First-principles data

With r²SCAN, we obtain for cadmium oxyorthosilicate [P4/nmm] an rms displacement of Cd along c at 298 K of 0.094 Å, a √⟨u_⊥c²⟩ of Cd at 298 K of 0.095 Å, an rms displacement of Si along c at 298 K of 0.070 Å, a √⟨u_⊥c²⟩ of Si at 298 K of 0.066 Å, an rms displacement of O along c at 298 K of 0.090 Å and a √⟨u_⊥c²⟩ of O at 298 K of 0.094 Å.

With r²SCAN, we obtain for lithium orthoantimonate [P2/c] a u_rms(O) along a at 298 K of 0.080 Å, a u_rms(O) along b at 298 K of 0.080 Å and an rms displacement of O along c at 298 K of 0.077 Å.

Calculations on Rh4 Zr3 [R-3] with r²SCAN yield an rms displacement of Zr along c at 298 K of 0.101 Å, a √⟨u_⊥c²⟩ of Zr at 298 K of 0.087 Å, an rms displacement of Rh along c at 298 K of 0.101 Å and a √⟨u_⊥c²⟩ of Rh at 298 K of 0.097 Å.

With r²SCAN, we obtain for ordered BaW0.5Mo0.5O4 [I-4] an rms displacement of Ba along c at 298 K of 0.091 Å, a √⟨u_⊥c²⟩ of Ba at 298 K of 0.100 Å, an rms displacement of W along c at 298 K of 0.100 Å, a √⟨u_⊥c²⟩ of W at 298 K of 0.086 Å, an rms displacement of Mo along c at 298 K of 0.100 Å and a √⟨u_⊥c²⟩ of Mo at 298 K of 0.087 Å.

With r2SCAN+rVV10, we obtain for RbGd2CuSe4 [Cmcm] a u_rms(Rb) along a at 298 K of 0.110 Å, a u_rms(Rb) along b at 298 K of 0.112 Å, an rms displacement of Rb along c at 298 K of 0.148 Å, a u_rms(Gd) along a at 298 K of 0.085 Å, a u_rms(Gd) along b at 298 K of 0.095 Å and an rms displacement of Gd along c at 298 K of 0.094 Å.

Calculations on As1 Ba1 Li1 [P-6m2] with r2SCAN+rVV10 yield an rms displacement of Li along c at 298 K of 0.132 Å, a √⟨u_⊥c²⟩ of Li at 298 K of 0.122 Å, an rms displacement of Ba along c at 298 K of 0.110 Å, a √⟨u_⊥c²⟩ of Ba at 298 K of 0.103 Å, an rms displacement of As along c at 298 K of 0.117 Å and a √⟨u_⊥c²⟩ of As at 298 K of 0.097 Å.

With r²SCAN, we obtain for olivine-type CaYGaO4 a u_rms(Ca) along a at 298 K of 0.086 Å, a u_rms(Ca) along b at 298 K of 0.073 Å, an rms displacement of Ca along c at 298 K of 0.076 Å, a u_rms(Y) along a at 298 K of 0.063 Å, a u_rms(Y) along b at 298 K of 0.070 Å and an rms displacement of Y along c at 298 K of 0.069 Å.

Calculations on MnGa2 [P4/mmm] with r²SCAN yield an rms displacement of Mn along c at 298 K of 0.062 Å, a √⟨u_⊥c²⟩ of Mn at 298 K of 0.072 Å, an rms displacement of Ga along c at 298 K of 0.073 Å and a √⟨u_⊥c²⟩ of Ga at 298 K of 0.103 Å.